Simulation summary

CdHg₃Zn₂Te₆ [Pm, #6], neutral Hg self-interstitial, 24-atom supercell, elemental reference states by PBEsol → defect formation energy 1.52 eV
HfNbTi₂O₈ [C222, #21], neutral O vacancy (next to 1 Hf and 2 Ti), 36-atom supercell, elemental reference states by HSE06 (remark: doubtful: it includes the strain energy of another functional's geometry) → defect formation energy 5.78 eV
SrMgAlSn2 [I-4m2], neutral Sn interstitial, 45-atom cell, from the pure elements by MACE-MPA-0 (machine-learned potential) → defect formation energy 1.18 eV
MgCd4Zn3S8 [Pm], neutral Cd vacancy (site 4 of 4), 32-atom cell, from the pure elements by r2SCAN+D3(BJ)-ATM (remark: doubtful: it includes the strain energy of another functional's geometry) → defect formation energy 4.58 eV